First-principles data

Task: estimate the PBEsol+SOC result for CoSnO3 (cobalt metastannate) (R-3).
Answer: theoretical energy band gap 0.00 eV

Q: What does PBEsol+DMFT give for CrSr2O2Cl2 (I4/mmm) (on the lattice of Sr2CoO2Cl2)?
A: The theoretical energy band gap is 2.83 eV.

Q: What does DFT-HSE06 give for PtNi2Ba2 (P-3m1)?
A: The theoretical energy band gap is 0.00 eV.

Q: What does DFT-PBEsol give for Mg2CoAg (P4/mmm) (on the lattice of Mg2PtAg)?
A: The theoretical energy band gap is 0.00 eV.